Simulation summary

| Formula | Space group | Method | Result |
|---|---|---|---|
| tetragonal CLa2MgSb | P4/mmm | r2SCAN | unscreened plasma energy of the conduction electrons 3.48 eV; minimum unscreened plasma energy over polarizations 3.11 eV; ħω of the lowest plasmon 10.90 eV; solar absorptance αs (opaque) 59 %; luminous transmittance of a 10 nm thick film 40 %; width of the photon-energy range with hyperbolic dispersion 0.00 eV |
| monoclinic SeTeZn2 | Cm | r²SCAN+rVV10 shifted to the HSE06 gap | computed E_onset − Eg 0.16 eV; direct absorption onset at α = 10 μm⁻¹ 3.40 eV; direct-transition absorption coefficient α(589 nm) 0.00 per μm; ideal PCE at 0.5 μm absorber thickness (direct transitions only) 16.7 % |
| orthorhombic AlScSnZn | Pmmm | r2SCAN | density of states at the Fermi level 0.39 per eV per atom |
| orthorhombic IrRh5Zr2 | Pbam | r2SCAN | unscreened plasma energy of the conduction electrons 5.28 eV; minimum unscreened plasma energy over polarizations 5.08 eV; ħω of the lowest plasmon 9.98 eV; −Re(ε)/Im(ε) at a wavelength of 633 nm 0.36; solar absorptance αs (opaque) 37 %; luminous transmittance of a 10 nm thick film 25 % |
| TlIn(CO3)2 | C2/c | r²SCAN shifted to the HSE06 gap | refractive index (589 nm, 22° from c) 1.74; n (E ∥ b, λ = 589 nm) 1.87; real part of the refractive index at 589 nm with the electric field 41° off the a axis 1.91 |
| orthorhombic CaGa4Ir | Cmcm | r2SCAN | width of the photon-energy range with hyperbolic dispersion 0.00 eV; interband ε2 averaged over 800–2500 nm 50 |
| tetragonal AgBaPRu | P4/nmm | r2SCAN | ε″ (interband, 3 eV) 9.4; ε″ (interband, 5 eV) 6.4 |
| trigonal Ga2MgRh2Sc | P-3m1 | r2SCAN | Mg quadrupolar coupling constant CQ (absolute value) 6.56 MHz; highest nuclear quadrupole resonance frequency of magnesium 1.97 MHz; EFG tensor eigenvalue Vzz for Rh 5.28 ×10²¹ V/m²; η of the EFG at Rh 0.00; EFG tensor eigenvalue Vzz for Ga 7.60 ×10²¹ V/m²; η of the EFG at Ga 0.00 |